DFT results

With GAM, we obtain for As3 B2 In2 P1 in Cm, no. 8 (-0.75% (010) biaxial strain) an energy relative to the unstrained cell of 1.304 meV/atom and a mean in-plane stress, positive in tension of -1.284 GPa.